DFT results

Task: estimate the DFT (LDA) result for a substitutional As impurity at the S site (As(S)) (site 3 of 6) in W2SnS6 (P3m1) (1 in 24).
Answer: density of states within about 0.4 eV of the Fermi energy 0.154 states/eV per atom

Task: estimate the DFT-PBEsol result for the (1 0 0) surface plane of ScAlO3 (scandium orthoaluminate) (C2/m) (10.6 Å film).
Answer: ionization energy 7.37 eV